| formula | symmetry | case | method | remark | result |
|---|---|---|---|---|---|
| CH₃N₃O₂Se | P1̄ | +0.8% biaxial strain in the (010) plane | rVV10 | - | theoretical lowest direct band-gap energy E_dir 2.996 eV |
| Si₂GeSn | Pmm2 | +1.5% biaxial strain in the (001) plane | PET-OMAD-S (machine-learned potential) | without LO-TO splitting | maximum zone-center phonon frequency (no LO-TO splitting) 437 1/cm |
| ZrTiSe2Te2 | P-3m1 | - | r²SCAN+rVV10 | - | formation enthalpy -1.13 eV/atom |
| MoPd5 | Cmmm | - | RPA@r²SCAN | - | formation enthalpy -0.08 eV/atom |